First-principles data

harmonic transition-state theory on rev-vdW-DF2 gives the surface reaction CH3CH2OH* → CH2CH2OH* + H* over Ru(0001) in the presence of 2.5 adsorbed acac groups per nm² (1.59 nm² cell, acac: acetylacetonate) (remark: this method missed its lab check on clean surfaces' barriers; any barrier to entering the layer is left out) a log10 of the reactive sticking probability at 300 °C, assuming no blocking by the layer of -3.2.